## hafnium zirconium oxide (HfZrO4) (space group P-4m2), neutral Zr vacancy defect (VZr), 24-atom cell, μ_i = μ_i(pure element)
DFT (LDA) results
remark: doubtful: it includes the strain energy of another functional's geometry
defect formation energy: 17.55 eV

## titanium silicide (TiSi) (space group Cmmm), neutral Si on the Ti site (SiTi), Ti-rich environment, 32 atoms per supercell
DFT-PBE results
defect formation energy: 2.37 eV

## hafnium tungsten sulfide (Hf9W4S) (space group P6_3/mmc), neutral native S interstitial (S_{i}), 28-atom cell, μ_i = μ_i(pure element)
PBE+rVV10L results
remark: doubtful: it includes the strain energy of another functional's geometry
defect formation energy: -2.40 eV

## C5 Ge1 Si6 (space group P1), neutral Ge on the C site (GeC) (site 1 of 5), 24-atom cell, μ_i = μ_i(pure element)
PET-OMat-S (machine-learned potential) results
defect formation energy: 2.87 eV

## Ge1 Si1 W2 (space group Pmm2), neutral W vacancy defect (VW) (next to 4 Ge and 2 Si), 32-atom cell, μ_i = μ_i(pure element)
MACE-MPA-0 (machine-learned potential) results
defect formation energy: 0.83 eV

## graphite (C) (space group P6_3/mmc), neutral vacancy (VC) (site 1 of 2), 36-atom cell, μ_i = μ_i(pure element)
RPBE results
remark: doubtful: it includes the strain energy of another functional's geometry
defect formation energy: 7.65 eV

## zirconium titanium sulfide (ZrTiS4) (space group P-3m1), neutral native S interstitial (S_{i}), referenced to the elemental phases, 24 atoms per supercell, biaxial ε_∥ = +1% in (0001)
PET-OMat-S+D3(BJ) (machine-learned potential) results
defect formation energy: 0.87 eV

## NaCrSe2 (space group R-3m), neutral Na vacancy, 28-atom cell, from the pure elements
DFT (LDA) results
remark: doubtful: it includes the strain energy of another functional's geometry
defect formation energy: 2.10 eV

## strontium copper antimonide (SrCu2Sb2) (space group P4/nmm), neutral native Sr interstitial (Sr_{i}), 30-atom cell, μ_i = μ_i(pure element)
revTPSS results
remark: doubtful: it includes the strain energy of another functional's geometry
defect formation energy: 3.34 eV

## lutetium aluminum gallium boride (Lu2AlGaB8) (space group Amm2), neutral B vacancy defect (VB) (site 1 of 5), 24-atom cell, μ_i = μ_i(pure element)
DFT (r2SCAN) results
defect formation energy: 2.44 eV

## half-Heusler ZrPdSn, neutral O interstitial defect (O_{i}), 24-atom cell, μ_i = μ_i(pure element)
DFT (r2SCAN) results
defect formation energy: -1.18 eV

## TiO2(B) (space group C2/m), neutral Ti vacancy (6-fold site), 36-atom cell, O-rich
DFT-PBE results
defect formation energy: 6.31 eV

## Ta2NbCN2 (space group P1), neutral Nb vacancy, 36-atom cell, from the pure elements
DFT-PBE results
defect formation energy: 6.16 eV

## titanium nickel silicide (TiNiSi4) (space group R-3m), neutral Ti on the Si site (TiSi) (10-fold site), 24-atom cell, μ_i = μ_i(pure element)
MACE-MPA-0 (machine-learned potential) results
defect formation energy: -0.04 eV

## Ga2AlP3 (space group P3m1), neutral Al vacancy (site 1 of 2), 36-atom cell, from the pure elements
PET-OMat-S (machine-learned potential) results
defect formation energy: 4.78 eV

## SnGeO4 (space group P-3m1), neutral Ge vacancy, 24-atom cell, from the pure elements
rVV10 results
defect formation energy: 9.06 eV